orthorhombic Pt3 Sn2 Zn3 (Pmm2) was studied in DFT (PBE), where its formation energy equals -0.29 eV/atom.

orthorhombic Ge1 Ni3 Si2 (Pmm2) was studied in RPBE (remark: doubtful: it includes the strain energy of another functional's geometry), where its formation energy equals -0.31 eV/atom.

Within rSCAN, orthorhombic Ag1 Au1 S1 (Cmcm) (remark: doubtful: it includes the strain energy of another functional's geometry) is found to have a formation energy of 0.00 eV/atom.

Hf2RuN3 (I4/mmm) was studied in RPBE (remark: doubtful: it includes the strain energy of another functional's geometry), where its formation energy equals -0.89 eV/atom.